NbRh₄Zn₃ intermetallic (P4/mmm) by DFT (r2SCAN) => nearest neighbours (Rh–Zn) 2.61 Å, nearest neighbours (Nb–Rh) 2.64 Å
YSc4In15 (P4/mmm) by DFT (r2SCAN) => states at the Fermi level 0.46 per eV per atom
nickel germanide (Ni₈Ge) (I4/mmm) by DFT (r2SCAN) => volume 10.8 Å³/atom
CuMnTeS (R3m) by DFT (r2SCAN) => magnetic moment 0.00 μB/atom
SrYIn intermetallic (P4/nmm) by DFT (r2SCAN) => shear modulus 15.1 GPa, Young's modulus 39.2 GPa, Poisson ratio 0.29, density 4.47 g/cm³, hydrostatic bulk modulus 31.2 GPa, universal anisotropy index 0.74
CrGePO (P4/nmm) by DFT (r2SCAN) => quadrupole coupling size (Ge) 13.5 MHz, highest NQR line (Ge) 2.24 MHz, field gradient Vzz (P) -4.63 ×10²¹ V/m², field gradient's asymmetry (P) 0.08, field gradient Vzz (O) -5.68 ×10²¹ V/m², field gradient's asymmetry (O) 0.04
erbium palladium silicide (ErPd₂Si₂) (I4/mmm) by DFT (r2SCAN) => colour CIELAB (L*) 78, colour CIELAB (a*) 3, colour CIELAB (b*) 11, colour CIELAB (C*) 11
ytterbium ruthenium iridium silicide (YbRuIrSi₂) (I-4m2) by DFT (r2SCAN) => resistivity times mean free path along worst axis 18.8 ×10⁻¹⁶ Ω m², spin polarisation of current 47 %
MnPd₅Sn intermetallic (P4/mmm) by DFT (r2SCAN) => interband ε2 (3 eV) 11, interband ε2 (5 eV) 5.4
C₁₉H₁₃BrO₂ (P2₁) by r2SCAN+rVV10 shifted to the HSE06 gap => onset of direct absorption at 1 per μm 3.60 eV, calculated onset above band gap 0.02 eV, onset of direct absorption at 10 per μm 3.99 eV, direct absorption at 589 nm 0.00 per μm, efficiency of an ideal solar cell 0.5 μm thick by direct absorption 0.8 %
Mg₅PdAu₄ intermetallic (P4/mmm) by DFT (r2SCAN) => bulk modulus 95 GPa
La₈C₈Cl₅ (P2₁/c) by DFT (r2SCAN) => mean Bader basin volume (La) 22.5 Å³, mean Bader basin volume (C) 15.5 Å³, mean Bader basin volume (Cl) 29.1 Å³
W₃MoTe₂Se₄S₂ (P3m1) by r2SCAN+rVV10 => field gradient Vzz (Mo) -9.40 ×10²¹ V/m², field gradient's asymmetry (Mo) 0.00, quadrupole coupling size (Mo) 5.00 MHz, highest NQR line (Mo) 1.50 MHz
Mg4In3 (Immm) by DFT (r2SCAN) => nearest neighbours (Mg–In) 3.10 Å, nearest neighbours (Mg–Mg) 3.15 Å
Mn₄FeGa intermetallic (C2/m) by DFT (r2SCAN) => field gradient Vzz (Fe) -2.08 ×10²¹ V/m², field gradient's asymmetry (Fe) 0.77, field gradient Vzz (Ga) -2.76 ×10²¹ V/m², field gradient's asymmetry (Ga) 0.26, quadrupole coupling size (Ga) 11.4 MHz, highest NQR line (Ga) 5.76 MHz
HfTaSn intermetallic (I4/mmm) by DFT (r2SCAN) => interband ε2 (3 eV) 14, interband ε2 (5 eV) 11
Y2Cu2Sn (P4/mbm) by DFT (r2SCAN) => interband ε2 (0.5 eV) 46, interband ε2 (0.75 eV) 31, interband ε2 (1 eV) 36, interband ε2 (1.25 eV) 32, interband ε2 (1.5 eV) 21, interband ε2 (2 eV) 16
FePO4·2H2O (P21/c) by r2SCAN+U => energy above hull 0.0 meV/atom, density 2.73 g/cm³ [measured: density = 2.76 g/cm³ (phosphosiderite)]
ScMn₂ intermetallic (Fd-3m) by DFT (r2SCAN) => nearest neighbours (Mn–Mn) 2.64 Å, nearest neighbours (Sc–Mn) 3.10 Å
La₂Sn₃Bi₃ intermetallic (Pmmm) by r2SCAN+rVV10 => resistivity times mean free path along worst axis 12.8 ×10⁻¹⁶ Ω m²
NbRuAs (P-62m) by DFT (r2SCAN) => electrons per atom (filled shells, As 4p) 3.4, band centre from the Fermi level (filled shells, As 4p) -5.37 eV
lanthanum rhodium germanide (La₂RhGe₂) (C2/m) by DFT (r2SCAN) => formation energy -0.97 eV/atom
vanadium manganese aluminum carbide (VMnAlC) (P-3m1) by DFT (r2SCAN) => absorption of a small sphere in water (400 to 700 nm) 12 μm²/μm³, absorption of a small sphere in water (700 to 1350 nm) 5.0 μm²/μm³
SeS₂ (P1) by r2SCAN+rVV10 => mean Bader charge (Se) 0.18 e, mean Bader charge (S) -0.09 e
HfV₂ intermetallic (P6₃/mmc) by DFT (r2SCAN) => states at the Fermi level per eV per atom of its element (Hf 5d) 1.29, states at the Fermi level per eV per atom of its element (V 3d) 1.21
thallium strontium uranium bromide (TlSrUBr₆) (P-31c) by r2SCAN+U shifted to the HSE06 gap => onset of direct absorption at 1 per μm 3.04 eV, calculated onset above band gap 0.02 eV, onset of direct absorption at 10 per μm 3.53 eV, direct absorption at 589 nm 0.00 per μm, efficiency of an ideal solar cell 0.5 μm thick by direct absorption 4.0 %
ScZrCu₂ intermetallic (Cmcm) by DFT (r2SCAN) => formation energy -0.18 eV/atom
calcium copper gold arsenide (Ca₂Cu₄AuAs₃) (P-4m2) by DFT (r2SCAN) => unscreened plasma energy of free electrons 3.76 eV, least unscreened plasma energy over polarisations 2.35 eV, lowest plasmon 14.21 eV, plasmonic quality −ε1/ε2 at 633 nm 0.11, sunlight absorbed by an opaque piece 49 %, daylight through a 10 nm film 37 %
YZrSi2 (Amm2) by DFT (r2SCAN) => mean Bader basin volume (Y) 15.2 Å³, mean Bader basin volume (Zr) 17.1 Å³, mean Bader basin volume (Si) 22.9 Å³
C₇H₇BrOS (P2₁2₁2₁) by r2SCAN+rVV10 => energy above hull 234 meV/atom, cohesive energy 4.66 eV/atom, density 1.82 g/cm³
ordered Ga₀.₃Al₀.₇ (C2/m) by DFT (r2SCAN) (remark: metallic, and in good metals electrons carry most of the heat) => bulk over shear modulus 3.81, longitudinal sound speed 5.20 km/s, transverse sound speed 2.29 km/s, mean sound speed 2.59 km/s, Debye temperature 304 K, minimum lattice thermal conductivity 0.85 W/(m K)
C₁₅H₁₂BrNO (P2₁) by r2SCAN+rVV10 => mean Bader basin volume (C) 10.4 Å³, mean Bader basin volume (H) 5.9 Å³, mean Bader basin volume (O) 16.6 Å³, mean Bader basin volume (N) 16.0 Å³, mean Bader basin volume (Br) 38.5 Å³